the short-circuited Mo(110)/Pca2_1-Hf0.5Zr0.5O2(001)/Mo(110) heterostructure (8 cation planes thick, ordered alloy, bcc Mo strained to fit the film, abrupt single-domain model, polarization counted from cubic fluorite, polarized from bottom to top, with one added O atom between cation planes 7 and 8 from the bottom, one per 79 Å², neutral cell) was studied in r2SCAN+rVV10 (remark: not checked against measurements; the defect may be spread over several sites), where its shortest relaxed O–Zr distance from the added O equals 2.22 Å, its distance from the added O to the nearest O (after relaxation) equals 2.42 Å and its shortest relaxed O–Hf distance from the added O equals 2.08 Å.